Compound; Symmetry; Case; Method; Remark; Surface energy σ [J m-2]
rhombohedral Sr2N (strontium subnitride); #166; (11-20) surface, 3.8 Å thick; MACE-MPA-0 (machine-learned potential); -; 0.34
tetragonal Y2O2Te (yttrium oxytelluride); #139; (100) surface, 9.7 Å thick; SevenNet-0 (machine-learned potential); -; 0.89
(001) cubic palladium diselenide surface; -; 12.5 Å thick; PET-MAD-S 1.6 (machine-learned potential); -; 0.27
tetragonal Na4SnS4 (sodium tetrathiostannate); #114; (001) surface, 3.5 Å thick; PBE; -; 0.30
(100) orthorhombic RuIr3O8 surface; #65; 9.5 Å thick; PBEsol; -; 1.61
(11-20) rhombohedral Hg2STe surface; #160; 8.7 Å thick; PBE+D3; doubtful: it includes the strain energy of another functional's geometry; 0.21
(11-20) trigonal Cs2NaBr3 surface; #164; 9.5 Å thick; PET-OMat-S (machine-learned potential); -; 0.10
InAlAsSb; P2221; (110) surface, 4.4 Å film; PBE; -; 0.35
(010) orthorhombic CoNiGe2 surface; #26; 11.9 Å thick; rev-vdW-DF2; doubtful: it includes the strain energy of another functional's geometry; 2.02
AlAs (aluminum arsenide); -; (110) surface, 8.1 Å thick; r2SCAN; -; 0.85
(001) ε-cobalt monosilicide surface; -; 6.6 Å thick; LDA; doubtful: it includes the strain energy of another functional's geometry; 2.36
TiN (titanium nitride); -; (110) surface, 9.0 Å thick; PET-OMAD-S (machine-learned potential); -; 3.02